(11-20)-oriented rhombohedral Al2NP surface (#160), 8.6 Å thick layer / HSE / theoretical VBM–CBM gap: 1.43 eV
SnTi2O6 (C2) / GGA-PBE / theoretical VBM–CBM gap: 3.58 eV
(100)-oriented monoclinic Al2Ga surface (#12), 7.0 Å thick layer / GGA-PBEsol / theoretical VBM–CBM gap: 0.00 eV
(110)-oriented orthorhombic Cu2AgPt surface (#25), 4.4 Å thick layer / r²SCAN / theoretical VBM–CBM gap: 0.00 eV